{"compound": "Sb-for-Si substitution in the near-interface region of SiO2 on polar-oriented 4H-SiC", "system": "1.3 Å into the 4H-SiC from interface 2, the C face, (000-1), of 4H-SiC against SiO2, at a site bonded to 4 C", "method": "TASK", "remark": "one site in one model; a metastable level in HSE06; includes a wider rearrangement of the stack; not converged with the cell's size; the same calculation in HSE06 missed its lab check", "thermodynamic charge-state transition energy (0/-1) measured from the valence band top of 4H-SiC [eV]": 0.59}